SrAlO(BO3) (space group Pccn); r2SCAN; ⟨V_Bader⟩(Sr): 17.1 Å^3; ⟨V_Bader⟩(Al): 3.5 Å^3; ⟨V_Bader⟩(B): 1.7 Å^3; ⟨V_Bader⟩(O): 17.8 Å^3
YbB6 (space group Pm-3m); r2SCAN; interband imaginary permittivity ε″ at 3 eV: 6.5; interband imaginary permittivity ε″ at 5 eV: 8.7
BaSrB2O5 (space group P2_1/c); r2SCAN shifted to the HSE06 gap; lowest photon energy with direct absorption coefficient α_dir ≥ 1 μm⁻¹: 6.60 eV; computed E_onset − Eg: 0.55 eV; lowest photon energy with direct absorption coefficient α_dir ≥ 10 μm⁻¹: 7.48 eV; α_direct at λ = 589 nm: 0.00 per μm; maximum theoretical PV efficiency for a 0.5-micrometer-thick absorber (direct absorption only): 0.0 %
CaScAlSiO6 (space group C2); r2SCAN; shear elastic modulus: 67.2 GPa; Young's modulus: 169 GPa; Poisson ratio: 0.26; density ρ: 3.35 g/cm³; bulk modulus (K): 112 GPa; universal elastic anisotropy index: 0.61
Sc2Cr4Al3C3 (space group C2/c); r2SCAN; DOS at the Fermi level: 0.30 per eV per atom
CaIrSb2 (space group P4/nmm); r2SCAN; ⟨V_Bader⟩(Ca): 13.8 Å^3; ⟨V_Bader⟩(Ir): 22.5 Å^3; ⟨V_Bader⟩(Sb): 29.2 Å^3
lukechangite Na3Ce2(CO3)4F; r2SCAN+U; principal component of the electric field gradient at the fluorine site: 3.56 ×10²¹ V/m²; fluorine electric field gradient (EFG) asymmetry parameter: 0.00
LaCeAsO2 (space group I4mm); r2SCAN; magnitude of the As quadrupole coupling constant: 39.7 MHz; highest As NQR frequency: 19.9 MHz; principal component of the electric field gradient at the oxygen site: -1.05 ×10²¹ V/m²; oxygen electric field gradient (EFG) asymmetry parameter: 0.56; magnitude of the O quadrupole coupling constant: 0.652 MHz; highest O NQR frequency: 0.185 MHz
MgInTe2 (space group R-3m); r2SCAN+rVV10; first-neighbor distance r(Mg–Te): 2.97 Å; first-neighbor distance r(In–Te): 3.10 Å
GaAl2Ge (space group R3m); r2SCAN; ħω_p (intraband, unscreened): 6.73 eV; smallest principal Drude plasma energy ħω_p: 6.38 eV; lowest plasmon excitation energy: 15.07 eV; plasmonic figure of merit −ε′/ε″ at 633 nm: 0.41; solar absorptance at zero transmittance: 31 %; visible transmittance T_vis at a film thickness of 10 nm: 12 %
Yb2Cd(BO3)2 (space group C2/m); HSE06; computed direct gap Eg^dir: 1.27 eV; computed SOC-corrected band gap: 0.73 eV; computed min. direct gap (incl. SOC): 0.73 eV
Bi4(P2Se6)3 (space group P-1); HSE06; computed E_gap: 2.0 eV
Ca2ZnIn3 (space group Pmm2); r2SCAN; lightness (L*): 83; a*: 1; colour coordinate b*: 11; C* (CIELAB color): 11
FrAlP2S7 (space group C2); r2SCAN+rVV10; VB1–VB2 splitting: 0.16 eV
Fe2Pt2Cu3 (space group C2/m); r2SCAN; cell volume per atom: 13 Å3/atom
SrLaPd2As2 (space group P-3m1); r2SCAN; DOS-weighted average of E − EF over occupied As 4s states: -10.85 eV; number of electrons in occupied 4p states per As atom: 4.0; DOS-weighted average of E − EF over occupied As 4p states: -2.67 eV
YAuGeTe3 (space group Cmcm); r2SCAN+rVV10; lightness (L*): 74; a*: 2; colour coordinate b*: -3; C* (CIELAB color): 4
La2Rh3InAs4 (space group P-4m2); r2SCAN; average interband ε₂ between 800 and 2500 nm: 26
Ti3SbS8 (space group R-3m), 121Sb Mössbauer spectrum; r2SCAN+rVV10; Sb isomer shift relative to InSb: -1.44 mm/s; quadrupole coupling eQV_zz at the Sb site: 1.64 mm/s; principal component of the electric field gradient at the antimony site: -3.74 ×10²¹ V/m²; antimony electric field gradient (EFG) asymmetry parameter: 0.01
NiP2TeO8 (space group P-1); r2SCAN+U; me*: 13.00 m_0
Zr8C3ON3 (space group R-3m); r2SCAN; mean Bader effective charge QB of Zr: 1.75 e; mean Bader effective charge QB of C: -2.23 e; mean Bader effective charge QB of O: -1.48 e; mean Bader effective charge QB of N: -1.94 e
Li6Tl3In (space group P2_1/m); r2SCAN; density of states at the Fermi level with spin-orbit coupling: 0.29 per eV per atom
CrMnNi2 (space group I-4m2); r2SCAN; magnitude of the Mn quadrupole coupling constant: 5.61 MHz; highest Mn NQR frequency: 1.68 MHz
Ba3Mg2Bi4 (space group C2/m); r2SCAN+rVV10; interband imaginary permittivity ε″ at 0.5 eV: 1.8; interband imaginary permittivity ε″ at 0.75 eV: 1.6; interband imaginary permittivity ε″ at 1 eV: 1.6; interband imaginary permittivity ε″ at 1.25 eV: 1.7; interband imaginary permittivity ε″ at 1.5 eV: 2.7; interband imaginary permittivity ε″ at 2 eV: 8.6